Calculated properties

Calculations on a PKA on the Te sublattice of antimony tritelluride (tetradymite-type (R-3m), 3-fold Sb coordination of the PKA, 140 atoms, 0 K, r2SCAN+rVV10 lattice constants, PKA launched ~3° from the reversed direction of one bond, 86° from the nearest PKA→neighbour bond vector, polar angle 122° from c, passing 1.2 Å from the Te atom 3.7 Å along its path, one run with E_PKA = 11.9 eV) with r2SCAN molecular dynamics yield a number of vacant Sb sites left of 0.00, a number of vacant Te sites left of 1, a number of atoms left out of place (interstitial, shifted or on another element's site) of 2, a number of atoms that took a like atom's site of 0.00 and a final distance of the struck atom from its site of 3.5 Å.